Calculated properties

## AlTe (space group P6_3/mmc), mobile holes (h⁺)
HSE06+SOC results
Seebeck coefficient at 300 K (doping 1e+18 per cm³): 413 μV/K
Seebeck coefficient at 300 K (doping 1e+19 per cm³): 222 μV/K
Seebeck coefficient at 300 K (doping 1e+20 per cm³): 76 μV/K

## Bi4Te5Se (space group C2/m)
r2SCAN+SOC results
remark: The undoped crystal's own electrons and holes change the coefficient by 10 μV/K or more up to 10²¹ per cm³ at 300 K, up to 10²¹ at 600 K and up to 10²¹ at 900 K, and the second set's often at heavier doping and lower temperature too. Those values, of which some even have their sign reversed, hang on the overlap, and on giving electrons and holes the same relaxation time. r2SCAN can close a real gap. HSE06 gives these bands no gap
undoped carriers of each sign (300 K): 2.2e+20 per cm³
undoped carriers of each sign (600 K): 3e+20 per cm³
undoped carriers of each sign (900 K): 4.1e+20 per cm³